Zn3SeTe2 [P6_3mc]; PET-OMat-S (machine-learned potential); ΔEf: -0.53 eV atom⁻¹
Y5CS5 [C2/m], (100) surface, 11.5 Å film; LDA; density of electronic states g(E) within roughly 0.2 eV on either side of the Fermi level: 0.218 states/eV per atom
Hg2Zn3Se3Te2 [Cm]; Stillinger-Weber (force field); softest optical mode frequency at q = 0 (negative if unstable): 48.93 cm⁻¹
Al2Se3(110) surface [Imm2], 14.5 Å slab; PBEsol; surface formation energy: 0.45 J m-2
Sr2Cu2Zn [Immm], (100) surface, 4.2 Å film; PBEsol; surface formation energy: 0.67 J m-2
Sr2MgGa7 [P-4m2]; WC; density of electronic states g(E) within roughly 0.4 eV on either side of the Fermi level: 0.276 states/eV per atom
Co2AuS4 [I4_1/amd]; PBEsol+DMFT; largest screened d-shell local moment in the paramagnetic phase: 0.051 μB; max. instantaneous d moment: 1.306 μB
orthorhombic LaInO3 [Pnma], As substituting for O (3-fold site), 1 in 24; PBEsol; theoretical largest Eg near the Fermi energy: 1.219 eV; theoretical HOMO-LUMO gap: 0.315 eV
RuRhCoAl3(11-20) surface [P3m1], 4.1 Å slab; r²SCAN; net magnetization: 0.34 μB/atom
A15 Nb3Sn, substitutional Hf impurity at the Nb site, 1 of 24 replaced; rev-vdW-DF2 (remark: doubtful: it includes the strain energy of another functional's geometry); ΔE_sub: -0.04 eV
HfZr3CN3(110) surface [P4mm], 11.4 Å slab; HSE06 (remark: doubtful); density of electronic states g(E) within roughly 0.2 eV on either side of the Fermi level: 0.295 states/eV per atom
NaPSe3 [P-1], neutral Se vacancy (site 1 of 3), 30-atom cell, chemical potentials of the pure elements; PET-OMAD-S (machine-learned potential); E_form: 1.02 eV
Sb6S2Se3Te4 [P1]; M06-2X (remark: doubtful); theoretical largest Eg near the Fermi energy: 2.055 eV; theoretical HOMO-LUMO gap: 2.055 eV
AlB2-type NbB2, substitutional P impurity at the B site, 1 of 16 replaced; vdW-DF3-opt2; density of electronic states g(E) within roughly 0.4 eV on either side of the Fermi level: 0.394 states/eV per atom
Ba2Sr2Pd [P4/mmm], neutral Sr vacancy (10-fold site), 30-atom cell, chemical potentials of the pure elements; HSE06 (remark: doubtful: it includes the strain energy of another functional's geometry); E_form: 1.59 eV
Co3Ag2Al3 [C2], neutral Al antisite on the Ag site (next to 2 Ag, 6 Al and 4 Co), 32-atom host supercell; r²SCAN; density of electronic states g(E) within roughly 0.4 eV on either side of the Fermi level: 0.405 states/eV per atom; spin polarization around the Fermi energy: -27.35 %; total spin magnetic moment of the cell: 17.37 μB; maximum atom-resolved spin moment: 1.610 μB
La5Zn4Al [P4/mmm]; r2SCAN+SOC; ΔEf: -0.34 eV atom⁻¹
tetragonal SrHfO3 [I4/mcm], Br substituting for O (6-fold site), 1 in 18; HSE06; theoretical largest Eg near the Fermi energy: 5.385 eV; theoretical HOMO-LUMO gap: 0.000 eV [measured: undoped SrHfO3 (cubic perovskite, Pm-3m): band gap 6.1 eV]
CdSiP2 chalcopyrite; PBEsol; K0: 83 GPa [measured: bulk modulus 97 GPa (chalcopyrite)]
NbWB [Cmcm], (001) surface, 6.3 Å film; r²SCAN; mean NN distance: 2.203 Å; slab thickness between the outermost nuclei: 4.693 Å; shortest nearest-neighbor distance: 1.785 Å
Ca5Ge3O [Fmmm]; r²SCAN; a-axis length: 10.94 Å; b: 10.95 Å; lattice parameter c: 14.72 Å
Sc2Se2Te(100) surface [Immm], 7.8 Å slab; HSE06; mean NN distance: 2.609 Å; slab thickness between the outermost nuclei: 6.223 Å; shortest nearest-neighbor distance: 2.480 Å
HPbOI [Pnma], (010) surface, 4.2 Å film; sX-LDA; E_vac − E_VBM: 5.92 eV
Ni7PtAl4 [Pm]; TM; theoretical electronic band gap: 0.00 eV